{"compound": "NaMgSb", "space_group": "P4/nmm", "method": "HSEsol", "calculated least direct gap [eV]": 1.71, "calculated band gap with spin-orbit coupling [eV]": 1.36, "density [g/cm³]": 3.48, "energy above competing phases [meV/atom]": -119}